Computed values

- β-Si3N4 (P63/m), Si on N's site, charge +2, spin 1/2, on the N site with 3 Si at a mean 1.73 Å, about C1 symmetry: DD-PBE0 on HSE06 geometries integrated spin density summed over all N sites 0.41 electrons, integrated spin density summed over all Si sites 0.58 electrons